DFT results

Formula, Symmetry, Case, Functional, Remark, Result
HfZrO4, Pc, "neutral Hf interstitial, 24-atom cell, from the pure elements", SevenNet-l3i5 (machine-learned potential), -, energy of formation 4.52 eV
BiSbSeTe2, R3m, "free-standing 2D crystal, 3 layers", HSE06@PBE, doubtful, ionization energy 5.00 eV